Calculated properties

According to HSE06 ΔSCF on r²SCAN+rVV10 geometries, a Sn atom (bonded to 4 N, and to O of the surface) of intact adsorbed Sn(NMe2)4 on InGaZnO$_{4}$ (amorphous, 6.9 surface OH per nm²) (coverage 0.86 per nm²) (remark: its lab check passed, but had no case like this; one small patch, and a learned potential made the glass; the surface is metastable, as it has a lower form; its calibration, in a metal, may not carry over; at best metastable, as a reacted form is lower) has a Sn 3d5/2 core-level binding energy (CLBE, from the surface's pre-adsorption vacuum level, aligned to one measured peak) of 492.00 eV.
At the HSE06 ΔSCF on r²SCAN+rVV10 geometries level, a Sn atom (in C6H19N3Sn; bonded to 3 N, and to Si of the surface) of reacted Sn(NMe2)4 (split into C6H19N3Sn (with H from the slab, on Si) and C2H6N (on Si)) on OH/H-terminated Si(100)-(2×1) (one of each per dimer, all OH on the same side of the dimer row) (coverage 0.85 per nm²) (remark: its lab check passed, but had no case like this; its calibration, in a metal, may not carry over; other products may be lower) shows a Sn 3d5/2 core-level binding energy (CLBE, from the surface's pre-adsorption vacuum level, aligned to one measured peak) of 491.22 eV.
At the PBEsol ΔSCF on r²SCAN+rVV10 geometries level, a Sn atom (bonded to 4 N, and to 2 Mo of the surface) of intact adsorbed Sn(NMe2)4 on adsorbate-free Mo(110) (coverage 0.89 per nm²) (remark: its lab check passed, but had no case like this; its calibration, in a metal, may not carry over; at best metastable, as a reacted form is lower) shows a BE(Sn 3d5/2) relative to the Fermi edge with single-line experimental calibration of 485.38 eV.
According to r²SCAN ΔSCF on r²SCAN+rVV10 geometries, a Sn atom (bonded to 4 C) of gaseous tetramethyltin (SnMe4) (isolated molecule) (remark: its calibration, in a metal, may not carry over) has a Sn 3d5/2 binding energy (referenced to the vacuum level, calibrated to one measured line) of 491.28 eV.
At the r²SCAN ΔSCF on r²SCAN+rVV10 geometries level, a Sn atom (in C8H25N4Sn; bonded to 4 N, and to 2 O of the surface) of reacted Sn(NMe2)4 (turned into C8H25N4Sn (with H from the slab, on Hf and O)) on HfO$_{2}$ (amorphous, 6.7 surface OH per nm²) (coverage 0.84 per nm²) (remark: its lab check passed, but had no case like this; one small patch, and a learned potential made the glass; its calibration, in a metal, may not carry over; other products may be lower) shows a Sn 3d5/2 core-level binding energy (CLBE, from the surface's pre-adsorption vacuum level, aligned to one measured peak) of 491.13 eV.
According to PBEsol ΔSCF on r²SCAN+rVV10 geometries, a Sn atom (in C6H18N3Sn; bonded to 3 N, and to Rh of the surface) of reacted Sn(NMe2)4 (split into C6H18N3Sn (on Rh) and C2H6N (on Rh)) on bare Rh(111) (coverage 1.01 per nm²) (remark: its lab check passed, but had no case like this; its calibration, in a metal, may not carry over; other products may be lower) has a BE(Sn 3d5/2) relative to the Fermi edge with single-line experimental calibration of 485.51 eV.
According to r²SCAN ΔSCF on r²SCAN+rVV10 geometries, a Sn atom (in C6H18N3Sn; bonded to 3 N, and to 2 O of the surface) of the adsorbed product of the step O-H* + Sn(NMe2)4 → O-Sn(NMe2)3* + HNMe2 on (0001)-oriented wurtzite-phase ZnO, surface-hydroxylated to 5.6 bridging OH groups/nm² (coverage 0.92 per nm²) (remark: its lab check passed, but had no case like this; the slab has an unscreened polarization field; the slab's own field lowers the top's lines by roughly 0.2 eV against the substrate's; its calibration, in a metal, may not carry over; the product may have lower forms) has a Sn 3d5/2 core-level binding energy (CLBE, from the surface's pre-adsorption vacuum level, aligned to one measured peak) of 489.21 eV.
According to r²SCAN ΔSCF on r²SCAN+rVV10 geometries, a Sn atom (bonded to 4 Cl) of gaseous tin tetrachloride (SnCl4) (isolated molecule) (remark: its calibration, in a metal, may not carry over) has a Sn 3d5/2 binding energy (referenced to the vacuum level, calibrated to one measured line) of 495.00 eV.
At the PBEsol ΔSCF on r²SCAN+rVV10 geometries level, a Sn atom (bonded to 3 Ru of the surface) of reacted SnCl4 (split into Sn (on Ru) and 4 × Cl (on Ru)) on adsorbate-free Ru(0001) (coverage 0.99 per nm²) (remark: its lab check passed, but had no case like this; its calibration, in a metal, may not carry over; other products may be lower) shows a BE(Sn 3d5/2) relative to the Fermi edge with single-line experimental calibration of 484.53 eV.
At the HSE06 ΔSCF on r²SCAN+rVV10 geometries level, a surface Sn atom (bonded to 6 O; 1.2 Å below the surface's top heavy atom; one of 6 alike) of pristine rutile SnO$_{2}$(110) (remark: its lab check passed, but had no case like this; its calibration, in a metal, may not carry over) shows a Sn 3d5/2 binding energy (referenced to the vacuum level, calibrated to one measured line) of 492.57 eV.
According to HSE06 ΔSCF on r²SCAN+rVV10 geometries, a Sn atom (in C8H26N4Sn; bonded to 4 N, and to O of the surface) of reacted Sn(NMe2)4 (turned into C8H26N4Sn (with H2 from the slab, on O)) on (0001)-oriented crystalline SiO$_{2}$ (α-quartz) with 9.7 geminal surface hydroxyls per nm² (coverage 0.70 per nm²) (remark: its lab check passed, but had no case like this; its calibration, in a metal, may not carry over; other products may be lower) has a Sn 3d5/2 core-level binding energy (CLBE, from the surface's pre-adsorption vacuum level, aligned to one measured peak) of 493.16 eV.
At the PBEsol ΔSCF on r²SCAN+rVV10 geometries level, a Sn atom (bonded to 4 O, and to O of the surface) of intact adsorbed Sn(OMe)4 on hydroxylated α-Al2O3(0001), with 15.3 bridging OH per nm² (coverage 0.73 per nm²) (remark: its lab check passed, but had no case like this; its calibration, in a metal, may not carry over) shows a Sn 3d5/2 core-level binding energy (CLBE, from the surface's pre-adsorption vacuum level, aligned to one measured peak) of 491.19 eV.
According to r²SCAN ΔSCF on r²SCAN+rVV10 geometries, a Sn atom (bonded to 3 N and C) of gaseous (tert-butyl)tris(dimethylamido)tin (Sn(tBu)(NMe2)3) (isolated molecule) (remark: its calibration, in a metal, may not carry over) has a Sn 3d5/2 binding energy (referenced to the vacuum level, calibrated to one measured line) of 491.23 eV.